Computed values

formula  case  functional  remark  bond length d(Cl-Mo) [angstrom]  chlorine–cobalt bond distance to the surface [angstrom]  height h above the top non-H atom of the adsorbate-free slab [angstrom]
bare Co(0001)  Cl atom (in Cl2Mo; bonded to Mo, and to Co of the surface; one of 2 alike) of the adsorbed product of the step MoCl3* → MoCl2* + Cl* (earlier: MoCl5 dissociates at its bond to Cl, then the fragment gives Cl to the face), coverage 1.19 per nm²  r2SCAN+rVV10  the product may have lower forms  2.30  2.63  2.7